formula, symmetry, functional, remark, formation energy [eV/atom]
KRbTl2O2, Cm, MACE-MPA-0 (machine-learned potential), -, -1.04
LaY2Si6, P6/mmm, DFT-r2SCAN, -, -0.60
Al4AgMg, C2/m, MACE-MPA-0 (machine-learned potential), -, 0.01
AuBPAs, Pmm2, PET-OMat-S (machine-learned potential), -, -0.03
Ta2Ba3O8, R-3m, DFT-HSE06, doubtful: it includes the strain energy of another functional's geometry, -3.06
Au3Rb2Cs, P4/mmm, DFT-r2SCAN, -, -0.33
Li2KAs, R-3m, DFT-r2SCAN, -, -0.73
Sn4Cs4Br5Cl7, Pm, DFT-r2SCAN, -, -1.57
Cd2Hg2ZnS5, R3m, DFT-PBEsol, -, -0.48
Sn2CdPbTe4, C2/m, DFT-r2SCAN, -, -0.35
ordered PbGe0.5Si3.5, R3m, PET-OMAD-S (machine-learned potential), -, 0.27
Cu2TaW, P-6m2, r2SCAN+SOC, -, 0.40
AgPt2Mo, P4/mmm, DFT-HSE06, -, -0.25
La5YSc2O12, P1, DFT-PBEsol, -, -3.52
ordered CdSe0.25Te0.75, Amm2, AM05, doubtful: it includes the strain energy of another functional's geometry, -0.44
Hf3P4, I-43d, DFT-HSE06, doubtful: it includes the strain energy of another functional's geometry, -1.13
Ga2Sc6O, Fm-3m, BLYP, doubtful: it includes the strain energy of another functional's geometry, -1.00
Nb2Au4TlKS8, Pm, DFT-r2SCAN, -, -0.67
RuTi2Nb, P4/mmm, WC, doubtful: it includes the strain energy of another functional's geometry, -0.35
Ga7N3Sb4, R3, DFT-PBEsol, -, -0.02
NaRbTeI6, P312, DFT-HSE06, doubtful: it includes the strain energy of another functional's geometry, -0.81
Rh5Sb3, Cmmm, optB88-vdW, doubtful: it includes the strain energy of another functional's geometry, -0.05
Cu4O3, I41/amd, MACE-MPA-0 (machine-learned potential), -, -0.61
RbK3Tl2I6, C2, DFT-PBEsol, -, -1.33